DFT results

Calculations on the reaction Ir(MeCp)(chd)* → Ir(chd)* + (MeCp)* on Ir(211) precovered with 7.7 CO per nm² (1.82 nm² cell, chd: 1,3-cyclohexadiene) with RPBE//rev-vdW-DF2 (remark: any barrier to entering the layer is left out) yield an energy of the transition state relative to the gas-phase reactant of 3.67 eV.
With rev-vdW-DF2, we obtain for the reaction HCOOH* → HCOO* + H* on Ru(10-15) precovered with 2.4 Me-amd per nm² (1.69 nm² cell, Me-amd: N,N'-dimethylacetamidinate) (remark: this method missed its lab check on clean surfaces' barriers; any barrier to entering the layer is left out) an energy of the transition state relative to the gas-phase reactant of -0.55 eV.
Calculations on the reaction Mo((CH3)3CN)2Cl2* → Mo((CH3)3CN)2Cl* + Cl* on Mo(110) precovered with 6.8 Cl per nm² (cell cross-section 1.75 nm^2) with RPBE//rev-vdW-DF2 (remark: an earlier saddle may be higher) yield an energy of the transition state relative to the gas-phase reactant of 1.97 eV.
Calculations on the reaction HI* → H* + I* on Rh(111) precovered with 1.3 hfac per nm² (1.57 nm² cell, hfac: hexafluoroacetylacetonate) with RPBE//rev-vdW-DF2 (remark: any barrier to entering the layer is left out; the saddle is mainly another motion than the bond's breaking) yield an energy of the transition state relative to the gas-phase reactant of -0.06 eV.